Q: What does PBEsol give for Zr5In3 (Cmmm) (on the lattice of Ti5In3) (remark: without LO-TO splitting)?
A: The highest zone-center phonon frequency is 272 cm-1.